Computed values

## NbAs2 in C2/m, Al substituting for As (8-fold site), 1 in 24
r²SCAN results
cell length a: 9.397 Å
lattice parameter b: 3.394 Å
c: 7.882 Å
⟨d_NN⟩ (dopant site, 8-fold coordination): 2.880 Å
relative change in mean atomic volume: 0.015 %

## Al3 Cu2 Hf3 Rh1 in P31m, No. 157, Ga_Al, 1/9 substitution
r²SCAN results
cell length a: 6.480 Å
c: 4.042 Å
⟨d_NN⟩ (dopant site, 12-fold coordination): 2.840 Å
relative change in mean atomic volume: -0.172 %

## Cd4 S1 Se2 Te1 in I-42m, No. 121, Br_Se, 1/8 substitution
r²SCAN results
cell length a: 6.222 Å
c: 12.39 Å
⟨d_NN⟩ (dopant site, 4-fold coordination): 2.912 Å
relative change in mean atomic volume: 2.031 %

## Cu1 O2 Sr1 in Cmcm, No. 63, Mn_Cu, 1/8 substitution
r²SCAN results
cell length a: 3.577 Å
lattice parameter b: 16.20 Å
c: 3.963 Å
⟨d_NN⟩ (dopant site, 4-fold coordination): 1.883 Å
relative change in mean atomic volume: 0.713 %

## Al2 In3 N3 P2 in Cm, No. 8
r²SCAN results
cell length a: 18.57 Å
lattice parameter b: 3.610 Å
c: 5.137 Å

## 2H-moly disulfide in P6_3/mmc, No. 194, Pt_Mo, 1/8 substitution
r2SCAN+rVV10 results
cell length a: 3.211 Å
c: 12.41 Å
⟨d_NN⟩ (dopant site, 6-fold coordination): 2.435 Å
relative change in mean atomic volume: 1.830 %

## C2 Cr3 Ga1 in P6_3/mmc, No. 194
r²SCAN results
cell length a: 2.972 Å
c: 16.90 Å

## Cs1 I6 Rb2 Y1 in R3, No. 146
r²SCAN results
cell length a: 9.028 Å
c: 23.07 Å